Computed values

| formula | symmetry | case | method | remark | result |
|---|---|---|---|---|---|
| one CO molecule on free-standing monolayer h-BN with a pyrene-shaped 16-atom pore (four fused rings) whose 10 edge atoms are each terminated by one H | - | two-sided asymmetry of the relaxed defect, with one side defined as upper | RPBE-D3(0) on r2SCAN+rVV10 geometries | r2SCAN+rVV10 missed its lab check on the few such cases measured | adsorption energy (in its physisorption well on the upper side, negative if bound) -0.218 eV |
| monoclinic gallium sesquioxide | - | S incorporated on the O sublattice (S_O), charge +3, spin 1/2, on the O site with 3 Ga at a mean 1.91 Å, about C1 symmetry, nucleus: O with 1 S at 1.58 Å and 1 Ga at 2.02 Å, 1.58 Å from the atom with the most spin | r2SCAN on HSE06 geometries | this charge is never the stable one; in a test radical the isotropic part was over 25% off the all-electron value | isotropic ¹⁷O hyperfine coupling a -24.9 MHz; axial ¹⁷O hyperfine coupling b (A∥ = a + 2b) -28.9 MHz |
| amorphous In-Ga-Zn-O (In:Ga:Zn = 2:1:3) | - | O atom (bonded to 1 In, 1 Ga and 2 Zn; 2.98 Å from the defect) at an O vacancy with one H 2.6 Å away (charge -1; as H on metal; the missing O was bonded to 3 In and 1 Zn; the metals nearest to the vacant site are In at 1.8 Å, Zn at 2.3 Å, In at 2.3 Å, In at 2.6 Å and Zn at 2.8 Å) | LAK on r2SCAN geometries | such values missed their lab check; a learned potential made the glass; it may ionize in a larger cell; metals trap two of the electrons, and in HSE06 such forms are almost never as stable as charge +1; the sign means little, as η is near 1 | quadrupole coupling C_Q of ¹⁷O -2.07 MHz |
| bond scission of adsorbed CF4 that gives CF3* and F* on tungsten (110) | - | - | r2SCAN+rVV10//rev-vdW-DF2 | the same calculation in rev-vdW-DF2 missed its lab check | activation barrier from the adsorbed reactant 1.26 eV; energy of the transition state relative to the gas-phase reactant 1.05 eV |
| hexagonal GaN (gallium mononitride) | P6_3mc, no. 186 | Ca substituting for Ga at a c-type threading screw dislocation (TSD), b = [0001], u = [0001], lowest-energy core of those found, linear defect density 1/(10.4 Å) | HSE06 on r2SCAN geometries | not checked against measurements | most stable charge state (at the core, Fermi level at mid-gap) 0.00 e; most stable charge state (in the bulk, Fermi level at mid-gap) -1 e; transition level above the bulk valence band (+1/0, at the core) 1.59 eV; transition level above the bulk valence band (0/-1, at the core) 1.81 eV; transition level above the bulk valence band (+1/0, in the bulk) 0.03 eV; transition level above the bulk valence band (0/-1, in the bulk) 0.25 eV |
| Ga-Zn-O in the amorphous phase (Ga:Zn at. ratio 1:1) | - | Ga atom (neighbours O at 1.82, 1.87, 1.88, 2.08 and 2.28 Å; nearest metal Zn at 2.90 Å; 2.42 Å from the defect) at interstitial H (charge +1; as a hydroxyl; nearest metals Zn at 2.4 Å, Ga at 2.4 Å, Zn at 2.4 Å, Ga at 2.6 Å and Zn at 3.0 Å) | DFT (r2SCAN) | such values missed their lab check; a learned potential made the glass | quadrupole coupling C_Q of ⁷¹Ga 25.7 MHz; field-gradient asymmetry η 0.29 |
| bare β-Si3N4(0001) | - | surface N atom (bonded to 2 Si, and to 2 B of the adsorbate; 0.1 Å below the adsorbate-free surface's top heavy atom) beside reacted B2H6 (split into B2H5 (on N and Si) and H (on Si)), coverage 0.67 per nm² | PBEsol ΔSCF on r2SCAN+rVV10 geometries | its lab check passed, but had no case like this; the surface is metastable, as it has a lower form; other products may be lower | core-level N 1s binding energy (from the vacuum level of the adsorbate-free surface, calibrated to one measured line) 404.93 eV; core-level N 1s binding-energy shift (relative to the substrate's own line) 2.11 eV |
| adsorbate-free Cu2O(111) | - | reaction CuCl(TMEDA)* + H* (on O) → Cu vacancy holding 1 H + CuCl(TMEDA)(g) (TMEDA = tetramethylethylenediamine) at a top Cu atom (originally bonded to 1 O), surface area of 1.24 nm² per cell | HSE06-D3(BJ)//r2SCAN+rVV10 | not checked against measurements; another spin state is close in energy; its electronic state is in doubt | desorption energy of the etch product 3.35 eV |